DFT results

HSE06+D3(BJ) predicts that a (100)-oriented surface of orthorhombic Cd₄S₃Se₂Zn (Imm2) (slab thickness = 6.2 Å) has a theoretical bandgap energy of 2.75 eV. DFT-LDA gives orthorhombic SiC (carborundum) (Imm2) a largest normal-mode wavenumber at the simulation cell's Brillouin-zone center of 932.3 cm-1. GGA-PBE gives Ni substituting for Cu in CuInS2 (P63/mmc) (1 in 8) a substitutional energy of 1.05 eV. rev-vdW-DF2 gives SnGeSb4Te5S3 (Cm) a cell volume per atom of 29.4 A^3/atom.